Simulation summary

Formula; Case; Method; Remark; Segregation energy from a substitutional site in bulk CuAl2 (negative if bound) (most stable site) [eV]
Si substituting for Al at the metastable form of the Σ5 (310)[001] symmetric tilt grain boundary in θ-CuAl2; one solute atom per 0.91 nm²; DFT (PBEsol); not checked against measurements; -0.32